Zr6Cu16Al7 (Fm-3m) by DFT-r2SCAN → energy of formation -0.39 eV per atom